First-principles data

gaseous AlCl(NH2) (name: amidochloroaluminium) was studied in ωB97M-V//ωB97X-D3(BJ), where its proportion of Al 3s character in the extra electron's orbital in the optimised anion structure equals 52 %, its proportion of Al 3p character in the extra electron's orbital in the optimised anion structure equals 24 %, its proportion of Cl 3p character in the extra electron's orbital in the optimised anion structure equals 9 %, its excess-electron MO fraction outside the free atoms' occupied AO shells (optimized anion) equals 6 % and its √⟨r²⟩ of the excess-electron orbital at the anion's equilibrium structure equals 2.0 Å.
gaseous Al(iPr)Cl (name: chloro(isopropyl)aluminium) was studied in ωB97M-V//ωB97X-D3(BJ), where its proportion of Al 3s character in the extra electron's orbital in the optimised anion structure equals 34 %, its proportion of Al 3p character in the extra electron's orbital in the optimised anion structure equals 33 %, its proportion of C 2p character in the extra electron's orbital in the optimised anion structure equals 16 %, its proportion of Cl 3p character in the extra electron's orbital in the optimised anion structure equals 5 %, its excess-electron MO fraction outside the free atoms' occupied AO shells (optimized anion) equals 6 % and its √⟨r²⟩ of the excess-electron orbital at the anion's equilibrium structure equals 2.2 Å.